Simulation summary

Y4GeS4 [C2/m] by DFT (r2SCAN) → bulk modulus K 61 GPa
SrCa(O2)2 [C2] by DFT (r2SCAN) → bulk modulus K 86 GPa
Zr2Ge2SbTe [P4/nmm] by r2SCAN+rVV10 → bulk modulus K 63 GPa
MgGe2SeCl4 [P3m1] by DFT (r2SCAN) → bulk modulus K 14 GPa
BaSc8As4Se6 [P21/m] by DFT (r2SCAN) → bulk modulus K 66 GPa
La4Ga2AsN5 [C2/c] by r2SCAN+rVV10 → bulk modulus K 106 GPa
Cu4SiP11 [P-4] by DFT (r2SCAN) → bulk modulus K 102 GPa
ZnGa3ON3 [P1] by DFT (r2SCAN) → bulk modulus K 180 GPa